formula & symmetry & system & method & remark & result \\
\hline
In2GeSe & I-42d & Sn on In's site & HSE06 & - & transition level ε(1+/0) measured from the VBM 0.49 eV; transition level ε(1+/0) measured down from the CBM 0.00 eV \\
Ti4CN3 & Pm-3m, #221 & dilute Te impurity & r2SCAN & it replaces N & heat of solution ΔH_sol at the solubility limit 7.46 eV; volume change ΔV 22.9 Å³ per solute atom \\
AgC3N2H6S & P-1, #2 & vacant H site (Va_H), 2i site, fractional coordinates 0.4, 0.34, 0.5, in equilibrium with the competing phases the host would decompose into & r²SCAN+rVV10 with HSE06 band edges & further charges may be stable & ΔEf(q = +1) with the Fermi energy at the VBM -0.45 eV; ΔEf(q = 0) with the Fermi energy at the VBM 1.47 eV; ΔEf(q = -1) with the Fermi energy at the VBM 5.34 eV \\
1T-lithium vanadium disulfide & - & (10-11) surface, terminated by a half layer of Li, with S beneath & r2SCAN & - & vertical relaxation of surface lithium (negative towards the centre of the slab) -0.41 Å \\
Co2N & Pnnm & dilute Cu solute & r2SCAN & it replaces Co & heat of solution ΔH_sol at the solubility limit 0.52 eV; volume change ΔV 1.6 Å³ per solute atom \\
Ga2Ba4O7 & P2_1/c, #14 & neutral vacant O site (Va_O), in the oxygen-rich limit, 4e position at fractional coordinates 0.28, 0.72, 0.23 & r2SCAN & - & formation enthalpy 4.45 eV \\
cuprite (dicopper oxide) & - & H-H pair (H_i–H_i) & HSE06 & the host may rearrange around H_i–H_i(-2); the host may rearrange around H_i(-1) & association energy (positive if bound) for H_i′ + H_i′ ⇌ (H_i-H_i)′′ 0.55 eV \\
cubic yttrium(III) oxide & Ia-3, #206 & Zr-Zr pair (Zr_Y–Zr_Y) & HSE06 & - & total magnetisation (charge state +2) 0 μB; total magnetisation (charge state 0) 0 μB; total magnetisation (charge state -1) 1 μB; total magnetisation (charge state -2) 0 μB \\
zinc blende boron arsenide & - & diffusion of interstitial P, q = -1 & HSE06 & - & 3D migration energy barrier Em 1.66 eV \\
HgCu2SiS4 & Pmn2_1, #31 & (010) surface, terminated by 2 S, with 2 Cu beneath, from the bulk band edges & HSE06 & - & conduction band minimum below the vacuum level 4.21 eV \\
ThS2Br2 & C2/m, #12 & - & r²SCAN+rVV10 & - & E_exf per unit area 11.4 meV Å⁻²; exfoliation energy 54 meV per atom; ionization potential (IP) of the isolated layer 6.44 eV \\
Bi2(SeO3)3 & P21/c & O vacancy, site 4e at 0.06 0.05 0.43 & DD-RSH-CAM & further charges may be stable & transition level ε(2+/1+) measured from the VBM 1.89 eV; transition level ε(2+/1+) measured down from the CBM 3.97 eV; transition level ε(1+/0) measured from the VBM 3.07 eV; transition level ε(1+/0) measured down from the CBM 2.79 eV \\